DFT (PBEsol) run on the 180° domain wall on (100) in polar orthorhombic (Pca21) HfO2, with the tetragonal pattern kept and the polar layers in register, at -3% biaxial strain across the polar axis (remark: not checked against measurements) finished: γ_DW = 303.6 mJ/m², areal energy barrier for the whole domain wall to move by one step, oxygen not leaving its cation tetrahedron = 78.3 mJ/m², polarization change across the domain wall, O staying in its cation tetrahedron = 127.2 μC/cm²
r2SCAN meta-GGA run on the 180° domain wall on (010) in polar orthorhombic (Pca21) Hf0.5Zr0.5O2, with the tetragonal pattern kept and the polar layers shifted by half a cell, cations ordered in planes that alternate along c, at +1% biaxial strain across the polar axis (remark: not checked against measurements) finished: γ_DW = 280.8 mJ/m², areal energy barrier for the whole domain wall to move by one step, oxygen not leaving its cation tetrahedron = 28.9 mJ/m², polarization change across the domain wall, O staying in its cation tetrahedron = 95.7 μC/cm²
DFT (PBEsol) run on 180° wall with an (010) wall plane in the polar o-phase (Pca2_1) of ZrO2, at -2% biaxial strain transverse to the polar axis, keeping the tetragonal pattern with the polar layers in register (remark: not checked against measurements; the cell's two walls differ) finished: γ_DW = 295.8 mJ/m², areal energy barrier for the whole domain wall to move by one step, oxygen not leaving its cation tetrahedron = 30.5 mJ/m²